Formula & Symmetry & System & Functional & Remark & Result \\
\hline
Ti2ZrMoC4 & R3m, no. 160 & (11-20)-oriented surface, 6.2 Å thick layer & r²SCAN & - & work function φ 3.48 eV \\
Ti3Ir2Si3 & Cmcm & Ag substituting for Ir, 1 in 12 & BEEF-vdW & doubtful: it includes the strain energy of another functional's geometry & energy of substitution 2.36 eV \\
TaMo3Se8 & Pm, no. 6 & free-standing 2D crystal, 2 monolayers & rVV10 & - & work function φ 5.46 eV \\
MnPt5Ni6 & Cmmm, no. 65 & - & PET-OMat-S (machine-learned potential) & - & lowest optical-branch frequency at the BZ center (negative for an imaginary mode) 82.72 cm-1 \\
Sc5Se4S & I4/m, no. 87 & (100)-oriented surface, 8.5 Å thick layer & HSE06 & - & calculated E_g 0.00 eV \\
CoPd2 & Immm, no. 71 & (001)-oriented surface, 12.1 Å thick layer & PET-OMat-S (machine-learned potential) & - & surface formation energy 1.67 J m-2 \\
LaCo2Zn5 & - & (010) film, about 7 Å thick (on the ordered crystal's own axes), with Ga for the outermost Zn & PBEsol & - & nearest-neighbor distance averaged over all atoms 2.447 angstrom; height difference Δz between the highest and lowest atoms 6.032 angstrom; nearest-neighbour distance from a substitution site to the rest of the slab 2.410 angstrom \\
Ti5SiO12 & P1 & - & PBEsol & - & energy of mixing ΔE_mix (reference states: SiO2 and TiO2, both in space group C2/c) 3.250 meV atom⁻¹ \\